According to ωB97X-D3(BJ), the transition state for formation of Ga(SiH₃)F₂ and HF from GaF₃ and SiH₄ by homogeneous vapor-phase silylation (singlet-state reaction) has a r(Ga–F) for the bond being broken of 1.94 Å, a MBO of the breaking Ga–F bond of 0.55, a r(H–Si) for the bond being broken of 1.88 Å, a MBO of the breaking H–Si bond of 0.39, a length of the developing gallium–silicon bond of 2.56 Å and a MBO of the forming Ga–Si bond of 0.55.